DFT results

Formula & Space group & Case & Functional & Remark & Mean density of states in a window of roughly ±0.4 eV centred on E$_{F}$ [states/eV per atom] \\
\hline
Cu$_{2}$ZnGaTe$_{4}$ & I-42m & - & DFT-PBEsol & - & 0.419 \\
Ru$_{7}$Ir$_{3}$ & P-6m2 & - & PBEsol+SOC & - & 0.890 \\
Pd$_{2}$Au$_{2}$Cu & C2/m & Cd substitutional on Pd (Cd$_\text{Pd}$) (next to 7 Au, 3 Cu and 2 Pd), doped with 12.5% cadmium & DFT-PBEsol & doubtful: the average over energy may be far from the value at the Fermi level itself, and can even change the other way & 0.439 \\
NbPtGe & P-6m2 & neutral antisite Pt on the Ge sublattice (Pt$_\text{Ge}$), periodic cell with 36 atoms & DFT-PBEsol & - & 0.643 \\
CaPtNiGe$_{2}$ & F222 & - & HSE12 & - & 0.403 \\
BaIn$_{4}$Ge$_{2}$ & P4$_{2}$/mnm & Si substitutional on Ge (Si$_\text{Ge}$), substituted fraction x = 1/8 & DFT-r2SCAN & - & 0.446 \\
TaWMo$_{6}$ & P4/mmm & neutral Mo vacancy (V$_\text{Mo}$) (site 1 of 3), periodic cell with 32 atoms & r2SCAN-L & - & 0.621 \\
Mo3VS3Te5 & P1 & neutral Te vacancy (site 4 of 5), 24-atom cell & rVV10 & doubtful: it relaxed to a cell whose proportions differ from the given one's by over 8% & 0.330 \\